compound, symmetry, case, theory, remark, ²⁷Al Fermi contact coupling A_iso [MHz], b(²⁷Al) = (A_∥ − A_iso)/2 [MHz]
α-alumina, "R-3c, no. 167", "point defect Ir_{i}, charge +2, spin 1/2, about Ci symmetry, nucleus: Al with 6 O at 1.81 to 2.09 Å, 2.87 Å from the atom with the most spin, mean of 2 alike", PBEsol on HSE06 geometries, the isotropic part lacks core polarization, -2.04, 0.67
wurtzite AlN, P63mc, "B on Al's site next to a vacancy of N, charge +2, spin 1/2, about Cs symmetry, nucleus: Al with 4 N at 1.88 to 1.98 Å, 3.09 Å from the atom with the most spin", r2SCAN on HSE06 geometries, the isotropic part lacks core polarization, 7.75, 0.28